Calculated properties

Q: What does harmonic transition-state theory on r2SCAN+rVV10//rev-vdW-DF2 give for HCOOH* dissociation to CHOH* and O* on the PhEt-covered Ru(101̄5) surface (1.8 PhEt/nm²) (1.69 nm² cell, PhEt: ethylbenzene) (remark: the same calculation in rev-vdW-DF2 missed its lab check on clean surfaces' barriers; any barrier to entering the layer is left out)?
A: The log10 of the probability of reaction per impinging gas molecule at 300 °C, provided the layer does not block it is 0.0.